Simulation summary

When the (0001) surface of IrLiO₂ (R3̄m) (slab: large) is calculated with the study of adsorption in HSE06 (starting from r²SCAN's structures), the energy of adsorption of CO from the Heyd–Scuseria–Ernzerhof (HSE06) functional is -0.26 eV.
We ran r²SCAN+rVV10 on Sn₂Te₅ (R3̄m) and found that its incompressibility is 50 GPa.
We ran rev-vdW-DF2 on vanadium disulfide (P3̄m1) and found that its crystal density is 3.81 g/cc, its energy relative to competing phases is 9 meV per atom and its electronic DOS g(E_F) is 0.76 per eV per atom.
We ran r2SCAN on the (110) surface of HfPd (Pm-3m) and found that its electron work function is 3.95 eV.
We ran r2SCAN on CuLi₂GeS₄ (I4̄2m) (remark: the magnetic order is undecided) and found that its total magnetic moment per atom is 0.12 μB per atom.
We ran r²SCAN+U on magnesium cobaltite (P4₁22) and found that its shear modulus of elasticity is 78 GPa and its E-modulus is 207 GPa.
We ran r2SCAN on SbAs₇O₂₀ (P1) and found that its theoretical band gap is 2.08 eV.
We ran r²SCAN+U on Mn₃Si₂O₂₅P₆ (R3̄c) and found that its E_form is -2.37 eV/atom.
When β-GaInO₃ is calculated with PBEsol, the theoretical band gap is 1.62 eV. Experiment gives GaInO3 (C2/m) a band gap of 3.3 eV (β-Ga2O3 type, approximate).
When Al₂BaSi₄S₁₂ (P4/mcc) is calculated with r²SCAN+rVV10, the total magnetic moment per atom is 0.00 μB per atom.
We ran r2SCAN on NbSc₄C₄Br (R3̄m) and found that its E_form is -0.90 eV/atom.
We ran r2SCAN on Cu₃MgSc₄ (Im3̄m) and found that its total magnetic moment per atom is 0.00 μB per atom.